PET-MAD-S 1.6 (machine-learned potential) gives Pt6GaSn [Fm-3m] (at 6 GPa) an average volume per atom of 15.2 Å³/atom.
revTPSS gives InMoHf2 [P4/mmm] an average volume per atom of 19.5 Å³/atom.
HSE gives Sn4PtIrCaSr [Amm2] (-0.5% biaxial strain in the (001) plane) a calculated E_gap of 0.00 eV.
r²SCAN gives AuBa [Pm-3m] a D(E) averaged from about 0.2 eV below to about 0.2 eV above E_F of 0.801 states/eV per atom, a ⟨v_F⟩ of 6.276 10⁵ m/s and a relative energy E_rel (reference: Pnma structure) of 27.19 meV atom⁻¹.